Within rigid-ion Morse (force field), monoclinic ordered Sn$_{0.75}$Ge$_{0.25}$O$_2$ (P2) is found to have an energy of mixing from SnO2 and GeO2 in the Pbcn structure of 16.18 meV/atom.